DFT results

## (101)-oriented alpha-cristobalite SiO2 with 4.9 surface NH2 sites per nm², band of the N-H stretch of weakly hydrogen-bonded NH2 bonded to Hf and Si (the lower in wavenumber of 2 such; one mode per cell) at the reacting site after the step N-H* + Hf(NEtMe)4 → N-Hf(NEtMe)3* + HNEtMe, 1.6 nm² cell
DFT (PBEsol) results
remark: not checked against measurements; one of several forms of this termination; the product may have lower forms; rough, from few k-points
integrated IR absorption intensity per cell, summed over both in-plane polarisations: 510 km/mol

## charge-compensated Ho-doped tetragonal Hf0.5Zr0.5O2 (P42/nmc) with Ho on 18.8% of cation sites and vacancies on 4.69% of O sites, stress-free, one quasi-random Hf13Zr13Ho6O61 cell
DFT (PBEsol) results
remark: the same calculation in r2SCAN+rVV10 missed its lab check; the tetragonal cell is distorted, and is tetragonal only on average; nearer to cubic than to tetragonal
average clamped static dielectric constant: 31.2
smallest principal component of the clamped static dielectric tensor: 27.8
intermediate principal static dielectric constant at constant strain: 28.3
highest principal static k value at fixed strain: 37.4

## nickel (Fm-3m, no. 225), in tension along [211], other stresses relaxed
DFT (PBEsol) results
separation of the neighboring nickel atoms pulled apart most under tensile loading to 0% strain: 2.450 angstrom
separation of the neighboring nickel atoms pulled apart most under tensile loading to 1% strain: 2.467 angstrom
separation of the neighboring nickel atoms pulled apart most under tensile loading to 2.5% strain: 2.492 angstrom
separation of the neighboring nickel atoms pulled apart most under tensile loading to 5% strain: 2.534 angstrom
separation of the neighboring nickel atoms pulled apart most under tensile loading to 7.5% strain: 2.578 angstrom

## ALD surface step Ir(CH2CHCH2)3* + O* → Ir(CH2CHCH2)2(CH2CCH2)* + OH* on Ir(111) with 5.0 nm⁻² of preadsorbed O, 1.61 nm² cell
harmonic transition-state theory on RPBE//rev-vdW-DF2 results
remark: may be too fast, as any rise to the separated fragments isn't counted
log10(kf/s⁻¹) at 200 °C, per site at unit coverages: 2.2
log10(kf/s⁻¹) at 300 °C, per site at unit coverages: 4.1
log10(kf/s⁻¹) at 400 °C, per site at unit coverages: 5.5

## a bilayer of PtSSe (Se-Pt-S from the bottom) on ZrS2 midway between AbC AbC and AbC BcA stacking, sites lettered from the bottom, anions in capitals, strained to a common lattice
DFT-LDA results
remark: not checked against measurements
relative energy with respect to AbC AbC stacking: 39.31 meV per unit cell
perpendicular distance between facing atomic planes of neighbouring layers: 2.947 angstrom
dipole potential step (upper vacuum relative to lower vacuum): -520.4 mV

## 4H-SiC(000-1) slab whose top-layer C atoms are each capped with a single F, etch step (*Si)3CF + HF(g) → (*Si)2CHF + *SiF (HF breaking the C-Si back bond), 0.98 nm² cell
RPBE//r2SCAN+rVV10 results
remark: not checked against measurements; on the hexagonally stacked one of this polytype's two terraces
E_ads = E(surface + reactant) − E(surface) − E(reactant): 0.04 eV

## gaseous GeH2BrSiBr3
ωB97X-D3(BJ) results
dipole moment: 1.52 D

## an N vacancy near the interface of SiO2 on Si3N4, 1.8 Å into the amorphous Si3N4 from interface 1
HSE06 hybrid DFT results
remark: one site in one model; shallow levels aren't counted; the defect moves or rebonds away from this site
stable defect charge at EF − EV = 0, with EV that of a-Si3N4: 1 e
stable charge state at the CBM of amorphous Si3N4: -1 e

## clean Si(001)-2×1 whose outermost atomic layer is As, neutral Bi atom on Si's site, 2.36 nm² cell
r2SCAN+rVV10 results
remark: includes a rearrangement of the surface
mean bond length of Bi to its host neighbors in the third layer below a dimer row: 2.60 angstrom

## pristine α-Al2O3(1-102), C atom (in C3H9Si; bonded to 3 H and Si; one of 3 alike) of reacted SiMe3Cl (split into C3H9Si (on O) and Cl (on Al)), coverage 0.82 per nm²
HSE06 ΔSCF on r2SCAN+rVV10 geometries results
remark: its lab check passed, but had no case like this; other products may be lower
C 1s binding energy (referenced to the vacuum level of the adsorbate-free surface, calibrated to one measured line): 289.55 eV

## single Br atom on free-standing 1L h-BN with a 5-7-7-5 Stone–Wales defect, the relaxed defect's two sides differ, and one is called the upper, where it lands from below
RPBE-D3(0) on r2SCAN+rVV10 geometries results
remark: bonds of the sheet break open; new bonds form within the sheet; the atom heals the defect
total spin magnetic moment: 1 μB

## InMe3 adsorbed on GaN(10-10), with one OH on each top Ga and one H on each top N, coverage 1.01 per nm², intact
r2SCAN+rVV10 results
remark: not checked against measurements; at best metastable, as a reacted form is lower in r2SCAN+rVV10
adsorption energy, defined as E(adsorbate/surface) − E(surface) − E(free adsorbate): -1.07 eV

## bare monoclinic ZrO2(001), ordered monolayer of the carboxylic acid C13H26O2 (R-COOH → RCOO* + H*, R = dodecyl, H* on a surface anion)
BEEF-vdW on rev-vdW-DF2 geometries results
remark: not checked against measurements; the surface may rebuild to a lower form; a small difference, which magnifies errors; at one density or more, includes a rearrangement of the surface
reaction energy ΔEr per molecule inserted into the monolayer (from 2.48 to 3.73 molecules/nm², negative if downhill): -2.1 eV

## indium monophosphide (F-43m, no. 216), perfect dislocation of pure screw character, Burgers vector 1/2⟨110⟩, line along ⟨110⟩, core structure: shuffle set, in the middle of a six-membered ring, dipole array with cores 20 Å apart
r2SCAN meta-GGA results
remark: not checked against measurements
minimum bond angle at the core: 90 deg
max. bond angle in the core region: 133 deg
lower bound of the signed atomic volume change (Voronoi, vs. bulk) at the core: -3.0 %
most positive relative deviation of a core atom's Voronoi cell volume from its bulk value: 1.0 %

## aqueous [Au(HSO4)(H2O)], linear, singlet, ligand bound by 1 sulfuryl O, protonated at sulfuryl O; ligand, in any protonation state: sulfate
B3LYP-D4/C-PCM with no outer waters results
Au–O bond length to the sulfuryl donor: 2.048 angstrom
length of the Au–O(aqua) bond: 2.074 angstrom

## monoclinic HfO2 (P21/c), La on Hf's site next to Nb on Hf's site, charge +1, spin 1/2, about C1 symmetry, nucleus: Hf with 7 O at 2.02 to 2.50 Å, 2.5 Å from the atom with the most spin
HSE06 hybrid DFT results
remark: the isotropic part lacks core polarization
¹⁷⁷Hf isotropic hyperfine parameter a_iso: -21.7 MHz
¹⁷⁷Hf anisotropic hyperfine parameter b (A∥ = a + 2b): -0.94 MHz

## 1st TS for Si-O cleavage with OH⁻(aq) as the etching species and the SiF3-OSi(OH)3 cluster standing in for SiO2, 6 further explicit waters, etchant at 1 mol/L, associative path; at this point: Si-O forms
ωB97M-V/SMD//B3LYP-D4 results
Wiberg bond index of the Si–O bond to the leaving group: 0.81
q_IAO(central Si): 2.10 e
charge of the departing O atom in the intrinsic atomic orbital basis: -1.02 e
Wiberg bond index (WBI) for the incipient Si–O bond: 0.08

## gaseous B(NH2)(NHtBu)2, name: aminobis(tert-butylamino)borane
ωB97M-V//ωB97X-D3(BJ) results
remark: not checked against measurements
ionization energy (adiabatic): 7.73 eV

## amorphous Ga-Zn oxide (Ga:Zn = 2:1), O atom (bonded to 1 Ga and 2 Zn; 2.82 Å from the defect) (the lower in shift of 2 such) at an O vacancy holding two H (charge 0; as two H on metals; the missing O was bonded to 2 Ga and 1 Zn; nearest metals Ga at 2.0 Å, Zn at 2.0 Å, Ga at 2.3 Å, Ga at 3.2 Å and Ga at 3.2 Å)
r2SCAN meta-GGA results
remark: not checked against measurements; a learned potential made the glass; with the core hole its sign may differ
O 1s BE shift (initial state only) vs. mean O BE of the defect-free film: -0.34 eV
initial-state O 1s core-level binding energy shift relative to the same atom in the defect-free structure: 0.46 eV

## Ga(OH)2(H2O)-AsH2 + HO2⁻ reaction in aqueous solution (Ga–As bond oxidation, GaAs cluster model), 3 further explicit waters, etchant at 1 mol/L, multistep oxidation
ωB97M-V/SMD//B3LYP-D4 results
remark: this method missed its lab check; includes the metal's uptake of water; the metal may hold too few waters
electronic energy of TS2 (H transfer) relative to the separated reactants: -299.9 kJ mol⁻¹
electronic energy of the second intermediate relative to the separated reactants (with the bond whole and no new group other than water on the metal after the oxidant has split): -369.0 kJ/mol
electronic energy change from the separated reactants to the third transition state, in which a new Ga–O bond is formed: -341.1 kJ mol⁻¹
electronic energy of the third intermediate relative to the separated reactants (with the bond whole and a new group other than water on the metal after the oxidant has split): -345.7 kJ/mol

## bare hexagonal La2O3(0001), ordered monolayer of the thiol C10H5F17S (R-SH → RS* + H*, R = 1H,1H,2H,2H-perfluorodecyl, H* on a surface anion), 2.99 molecules per nm², 2 per cell
rev-vdW-DF2 results
remark: this kind of calculation missed its lab check; such changes were mostly too negative; includes a rearrangement of the surface
work function shift relative to the uncoated surface, from the vacuum potential step in the absence of band bending: 1.16 eV

## H-Ge(100) surface (2×1, 1 H on each dimer atom), etch step (*Ge)GeCl3 → *GeCl + GeCl2(g) (GeCl2 leaving; once the site has reacted with 2 HCl), 1.28 nm² cell
HSE06-D3(BJ)//r2SCAN+rVV10 results
remark: r2SCAN+rVV10 missed its lab check on desorption; may include the relief of strain in an etched pit
reaction energy to separated products: 1.30 eV
desorption energy of the gas-phase product: 0.73 eV

## 6-atom Zn cluster on θ-TaN(0001) terminated by one monolayer of NH in the next N positions, lowest flat-lying form
DFT (PBEsol) results
remark: an idealized termination
shortest Zn-Zn distance in the cluster: 2.60 angstrom
shortest distance to a surface H atom: 2.42 angstrom
qB(cluster): 0.06 e
ms of the cluster (Hirshfeld, net): 0.0 μB
binding energy of the cluster to the surface, relative to the free cluster in the same frozen geometry (positive if bound): 0.84 eV

## amorphous In-Ga-Zn oxide (In:Ga:Zn = 1:2:1), In atom (bonded to 5 O; 3.80 Å from the defect) at an O vacancy (charge +2; the missing O was bonded to 1 In, 2 Ga and 1 Zn; nearest metals In at 2.2 Å, Ga at 2.3 Å, Ga at 2.3 Å, Zn at 2.4 Å and Ga at 3.2 Å)
r2SCAN meta-GGA results
remark: not checked against measurements; a learned potential made the glass; includes a lasting rearrangement of the glass; without the cell's charged background, about 0.2 eV higher per unit of positive charge; with the core hole its sign may differ
In 1s BE shift (initial state only) vs. mean In BE of the defect-free film: 0.22 eV
initial-state In 1s core-level binding energy shift relative to the same atom in the defect-free structure: 0.14 eV

## silicon nitride wet-etch step in which aqueous H3O⁺ breaks the Si-N bond of the model cluster Si(NHSiH3)(NH2)2-NH2 by acid hydrolysis, 3 further explicit waters, etchant at 1 mol/L, associative path
r2SCAN-D4/SMD//B3LYP-D4 results
remark: this method missed its lab check
activation free energy from the separated reactants to the first transition state (Si–O bond formation) at 25 °C: -8.2 kJ mol⁻¹
Gibbs free energy of the first intermediate (adduct) relative to the separated reactants at 25 °C: -24.5 kJ mol⁻¹
Gibbs energy ΔG of the 2nd intermediate (addition complex) relative to the infinitely separated reactants at 25 °C: -15.9 kJ mol⁻¹
Gibbs free energy change for forming the third intermediate (adduct) from the isolated reactants at 25 °C: -12.7 kJ mol⁻¹
free energy ΔG of the fourth reaction intermediate referenced to infinitely separated reactants (adduct, 25 °C): -80.3 kJ mol⁻¹

## magnesium aluminium oxide spinel (Fd-3m, no. 227), substitutional calcium impurity at the aluminum site
r2SCAN meta-GGA results
number of unpaired electrons in the 0 charge state: 1
number of unpaired electrons in the -1 charge state: 0.0

## intermetallic Ni3Sn4 (C2/m, no. 12), Ni3Sn4-type structure, axes b < c < a, β = 105°, in tension along [001], other stresses relaxed
r2SCAN meta-GGA results
ΔV/V0 at 11.2% tensile strain: 3.8 %
ΔV/V0 at 12.5% tensile strain: 5.2 %

## bare β-Mo2N(001), ordered monolayer of the amine C18H39N (R-NH2 → RNH2*, R = octadecyl)
rev-vdW-DF2 results
remark: this kind of calculation missed its lab check; r2SCAN+rVV10's magnetism here may be an artefact
coverage Γ with the lowest energy per adsorbed molecule (3.69 or 5.54): 3.69 molecules/nm²

## wolfram (Im-3m, no. 229), ordered alloy with Re substituting for 1 of 16 W atoms, neutral W15Re cell of symmetry Pm-3m, in tension along [100], other stresses relaxed
r2SCAN meta-GGA results
ΔV/V0 at 13.6% tensile strain: 4.7 %
ΔV/V0 at 15% tensile strain: 4.8 %
ΔV/V0 at 17.5% tensile strain: 4.9 %

## CH2OH adsorbed on Rh(111) precovered with 11.9 O per nm², 1.01 nm² cell
r2SCAN+rVV10//rev-vdW-DF2 results
remark: the same calculation in rev-vdW-DF2 missed its lab check on clean surfaces; the layer rearranges into a higher form than its reference, and a lower one may exist; the slab's lower magnetic state isn't used
formation energy E_f with respect to gaseous CH4, H2O and H2: 1.23 eV
change in adsorption energy relative to the clean surface (positive = weaker binding): 0.36 eV

## β-trisilicon tetranitride, antisite silicon on the nitrogen sublattice paired with a substitutional boron impurity at the silicon site, charge +1, spin 1/2, on the N site with 3 Si at a mean 1.73 Å, about C1 symmetry, nucleus: B with 3 N at 1.51 to 1.55 Å and 1 Si at 2.17 Å, part of the defect, 2.17 Å from the atom with the most spin
r2SCAN on HSE06 geometries results
remark: in a test radical the isotropic part was over 25% off the all-electron value
isotropic ¹¹B hyperfine coupling constant: 2.30 MHz
¹¹B anisotropic hyperfine constant b (A∥ = a + 2b): 10.5 MHz

## clean Si(001)-(2×1) surface, band of the rock of GeH2 bonded to two Ge (mixed with the wag of H bonded to Ge and Si; one mode per cell) at the reacting site after the step Ge2H6(g) → Ge2H5* + H* (at the two atoms of one dimer (bare Ge and bare Ge)), 2.4 nm² cell
rev-vdW-DF2 results
remark: the product may have lower forms
band position (harmonic approximation): 321 cm⁻¹